DFT results

At the r²SCAN with HSE06 band edges level, antisite aluminum on the calcium sublattice in CaAl2SiO6 in Cc, monoclinic (growth conditions giving the lowest defect formation energy) shows a defect formation energy ΔHD,q (q = +1, EF = EV) of -1.85 eV, a defect formation energy ΔHD,q (q = 0, EF = EV) of 3.13 eV and a defect formation energy ΔHD,q (q = -1, EF = EV) of 8.93 eV.
According to r2SCAN meta-GGA, the (010) surface of Zr3NiPt2ZnAl2 in Amm2 (ending in Zr over Pt) has a direction-averaged surface stress (tensile positive) of 1.6 N/m.